anatase TiO₂ supercell of 16 formula units with 1 Ga and 1 Ta substituting for Ti, lowest arrangement found, stress-free, space group Pmm2, the ideal anatase cell's axes a ≤ b by PBEsol (remark: the same calculation in r2SCAN+rVV10 missed its lab check) -> a-axis soft-mode frequency 237 1/cm, frequency of the soft mode polarized along b 235 1/cm, frequency of the c-polarised soft phonon 315 1/cm, ratio of the soft-mode dielectric strength to the ionic permittivity along a 0.54, Δε_soft/ε_ion along b 0.71, fractional soft-mode contribution to ε_ion along c 0.45
MoH2Cp2 adsorbed on Mo(111) by rev-vdW-DF2 (remark: some starts fell apart, so it may be short-lived) -> zero-point energy change on adsorption (ΔZPE) -0.17 eV, net charge of the adsorbed species by Bader analysis -1.44 e, adsorption-induced work function change at a coverage of one adsorbate per 1.55 nm² -0.66 eV, harmonic ν_max of the adsorbate 3150 1/cm
isolated neutral Ar–Kr diatomic system, lowest electronic state found, head-on collision, by centre-of-mass energy by scalar-relativistic PBE0 (remark: the same calculation in r2SCAN missed its lab check on noble gases' repulsion below 80 eV) -> minimum interatomic separation R_min in a collision at 1000 eV 0.537 Å, minimum interatomic separation R_min in a collision at 3000 eV 0.362 Å
isolated neutral Kr–Xe diatomic system, lowest electronic state found, spin-unrestricted by scalar-relativistic Hartree-Fock (remark: unlike r2SCAN's) -> Nα − Nβ at R = 0.5 Å 6
elementary step SiI* + H* → HI* + Si* on TaSi₂(10-12) with Si termination by rev-vdW-DF2 (remark: the saddle is mainly another motion than the bond's breaking) -> TS Si···I distance (bond cleavage) 4.36 Å, TS I···H distance (bond formation) 1.65 Å, magnitude of the imaginary frequency at the transition state in the rigid-slab approximation 202 1/cm, transition-state net Bader charge of the adsorbate -0.16 e, zero-point vibrational energy correction to the forward reaction barrier -0.07 eV
W (110), bare, methoxo(methyl)bis(methylcyclopentadienyl)hafnium adsorbed on a full inhibitor layer of acetylacetone (enol) (bound by Hacac → C5H7O2* + ½ H2; 2.7 per nm²), 1.48 nm² cell by optB88-vdW//r2SCAN+rVV10 (remark: not checked against measurements) -> molecular adsorption energy (negative if bound) -0.98 eV
CH₃CH(CH₃)OH adsorbate on Ni(111) by optB88-vdW//rev-vdW-DF2 (remark: the same calculation in rev-vdW-DF2 missed its lab check on binding energies) -> ΔG of adsorption at 200 °C and a pressure of 10 Pa, harmonic adsorbate model 0.43 eV, ΔG of adsorption at 300 °C and a pressure of 10 Pa, harmonic adsorbate model 0.68 eV, ΔG of adsorption at 400 °C and a pressure of 10 Pa, harmonic adsorbate model 0.92 eV
Ru (0001), bare, reaction C4H9S* + H2 → BuSH + H* at a full inhibitor layer of butanethiol (bound by BuSH → C4H9S* + ½ H2; 5.7 per nm²), 1.57 nm² cell, gas at 10 Pa by transition-state theory on rev-vdW-DF2//r2SCAN+rVV10 (remark: r2SCAN+rVV10 missed its lab check on layers' densities and losses; a higher saddle may lie on the way; a lower path may exist; the saddle may be that of another motion) -> log10(k_−1/s⁻¹) for the reverse step at 250 °C 12.3, log10 of the reaction probability per surface collision at 250 °C -10.7
amorphous oxide with a metal composition of In:Ga:Zn = 4:2:3, Zn atom (bonded to 4 O at 1.89 to 2.03 Å), defect-free, quenched sample 3 by LAK on r2SCAN geometries (remark: such values missed their lab check; a learned potential made the glass) -> QCC C_Q for Zn-67 15.7 MHz
sphalerite-structure GaN:Nd (16.7 at.% of cations), stress-free, one quasi-random Ga40Nd8N48 cell by LDA (remark: not checked against measurements) -> unit-cell edge length a 4.604 Å
amorphous indium gallium oxide with an atomic In:Ga ratio of 1:2, Ga atom (neighbours O at 1.83, 1.86, 1.89 and 1.98 Å; H at 2.11 Å; nearest metal Ga at 3.08 Å; 2.11 Å from the defect) at interstitial H (charge 0; as H on metal; nearest metals Ga at 2.1 Å, Ga at 2.5 Å, In at 2.5 Å, Ga at 2.6 Å and Ga at 3.1 Å) by r²SCAN (remark: a learned potential made the glass; this method's Ga and In couplings were 30 to 70% too small in two measured radicals; the isotropic part lacks core polarization; this form is never the stable one in HSE06) -> a_iso for ⁶⁹Ga -130 MHz, principal hyperfine parameter Aii(⁶⁹Ga), smallest by absolute value -122 MHz, ⁶⁹Ga hyperfine tensor eigenvalue of second-largest magnitude -134 MHz, ⁶⁹Ga hyperfine coupling Azz (largest-magnitude principal value) -135 MHz
InP, substitutional O on the P site (OP), charge 0, spin 1/2, about Td symmetry, nucleus: P with 4 In at 2.56 Å, 7.23 Å from the atom with the most spin, mean of 12 alike, the higher in isotropic coupling's size of 2 such by HSE06 (remark: the isotropic part lacks core polarization) -> ³¹P Fermi contact hyperfine constant 3.34 MHz, ³¹P anisotropic hyperfine coupling constant b (A∥ = a + 2b) 0.42 MHz